Computed values

hybrid DFT (HSE06) gives the gold–carbon complex (Au_Si–C_i) in diamond cubic elemental silicon (charge -2, spin 1/2, about Cs symmetry, nucleus: Si with 4 Si at 2.30 to 2.36 Å, 3.35 Å from the atom with the most spin, mean of 2 alike) (remark: the isotropic part lacks core polarization) an isotropic hyperfine constant a(²⁹Si) of -47.3 MHz and an A_dip(²⁹Si) (A∥ = A_iso + 2A_dip) of -5.98 MHz.